Simulation summary

KNaHg2Br6 (11-20) surface in R-3, 3.6-Å-thick slab by HSE06 hybrid DFT → calculated VBM–CBM gap 4.08 eV
hcp cobalt (0001) surface in P63/mmc, 6.0-Å-thick slab by HSE06 hybrid DFT → calculated VBM–CBM gap 0.00 eV [experimental value: bulk Co (P63/mmc): band gap 0 eV (a metal, no gap)]
MgCdS2 in P-4m2, (100) surface, 10.2 Å film by MACE-MPA-0 (machine-learned potential) → surface energy σ 0.44 J/m2
KSrBrI2 in Cmcm, neutral K-on-Sr antisite (K_Sr), 30-atom host supercell by vdW-DF2 → total magnetization of the cell 1.004 Bohr magnetons, max. atomic spin moment ms 0.115 Bohr magnetons
MnFeCo2Ni4 in P-4m2 by r2SCAN+rVV10 → DOS near EF (about ±0.4 eV) 0.689 states/eV per atom, spin polarization near the Fermi level -52.89 %, max. atomic spin moment ms 3.518 Bohr magnetons
Mg2GeSi2O8 in C2/m, neutral Mg vacancy (V_Mg), 26-atom host supercell by HLE17 → total magnetization of the cell 2 Bohr magnetons, max. atomic spin moment ms 0.786 Bohr magnetons
Hf5SSe9 in P3m1 by r2SCAN+D3(BJ) → unit cell dimension a 3.740 Å, c 30.87 Å
Mn4Co3Ni in P4/mmm, (110) surface, 4.0 Å film by r2SCAN meta-GGA → DOS near EF (about ±0.2 eV) 0.650 states/eV per atom, spin polarization near the Fermi level -48.48 %, max. atomic spin moment ms 4.112 Bohr magnetons
Nb6Cu7 (10-11) surface in R-3m, 12.6-Å-thick slab by r2SCAN meta-GGA → DOS near EF (about ±0.2 eV) 0.903 states/eV per atom
PdAu2Sn4 (010) surface in C2/m, 6.3-Å-thick slab by HSE06 hybrid DFT → E_vac − EF 4.39 eV
SrMg2O3 in Immm, (100) surface, 6.7 Å film by HSE06 hybrid DFT → surface energy σ 1.34 J/m2
BaSrAg2Te2F2 in P4mm, S replacing Te (S_Te) (site 2 of 2), sublattice concentration 1/8 by HSE06 hybrid DFT → calculated largest spacing between adjacent energy levels near the Fermi level 2.181 eV, calculated ε(lowest unoccupied) − ε(highest occupied) 2.181 eV